Computed values

cubic Co2LiSn (Fm-3m, No. 225) by HSE -> average electron speed at the Fermi level 7.618 10⁵ m/s, Poisson's ratio νH in the Hill approximation 0.245, longitudinal wave velocity of the polycrystalline aggregate 5.669 km/s, shear sound speed (polycrystalline) 3.296 km/s, θD from the mean sound velocity 469.0 K
orthorhombic Ta2Al (Cmcm, No. 63) by r²SCAN+D3(BJ) -> V/N 17.0 A^3/atom
Ni3Zn3Al (R-3m) by HSE -> calculated bandgap 0.00 eV
hexagonal Sn2PbSi (P-6m2, No. 187), -3% uniaxial deformation along [0001] by LDA -> V/N 29.6 A^3/atom